Computed values

rev-vdW-DF2 gives TiH(NH2)F* → Ti(NH2)F* + H* on N/Ti-terminated TiN(100) a r(Ti···H) of the scissile bond in the transition structure of 3.50 angstrom, an imaginary frequency of the transition state (magnitude, rigid slab) of 253 cm^-1, a net Bader charge of the adsorbate at the transition state of -0.53 e and a zero-point energy correction to the forward activation energy of -0.08 eV.